Crystal, System, Functional, Remark, Result
hydroxyl-covered (0001) face of alpha-Al2O3 bearing 15.3 bridged OH groups per square nanometre, "surface O atom (bonded to H and Al, and to P of the adsorbate; donating 2 H bonds to O; 0.5 Å above the adsorbate-free surface's top heavy atom) beside intact adsorbed PF5, adsorbate coverage of 0.73 per nm²", HSE06 ΔSCF on r²SCAN+rVV10 geometries, "its lab check passed, but had no case like this; at best metastable, as a reacted form is lower; a bond of the surface opens", "core-level O 1s binding energy (from the vacuum level of the adsorbate-free surface, calibrated to one measured line) 536.95 eV; core-level O 1s binding-energy shift (relative to the substrate's own line) 2.79 eV"
amorphous SiO2 with 4.1 Si-CH3 per nm², "O atom (in C2H4O; bonded to C, and to Si of the surface) of reacted MeCHO (turned into C3H7O (with CH3 from the slab, on Si)), coverage 0.69 per nm²", r²SCAN ΔSCF on r²SCAN+rVV10 geometries, "its lab check passed, but had no case like this; one small patch, and a learned potential made the glass; other products may be lower", "core-level O 1s binding energy (from the vacuum level of the adsorbate-free surface, calibrated to one measured line) 536.80 eV; core-level O 1s binding-energy shift (relative to the substrate's own line) -0.53 eV; initial-state part of the O 1s shift (relative to the substrate's own line) -0.47 eV; final-state (screening) part of the O 1s shift (relative to the substrate's own line) -0.06 eV"
bare monoclinic-phase HfO2 (-111) substrate, "O atom (in C5H7O2; bonded to C, and to Hf of the surface; one of 2 alike) of reacted acetylacetone (enol) (split into C5H7O2 (on Hf) and H (on O)), adsorbate coverage of 0.76 per nm²", HSE06 ΔSCF on r²SCAN+rVV10 geometries, "its lab check passed, but had no case like this; other products may be lower", "core-level O 1s binding energy (from the vacuum level of the adsorbate-free surface, calibrated to one measured line) 536.74 eV; core-level O 1s binding-energy shift (relative to the substrate's own line) 1.26 eV"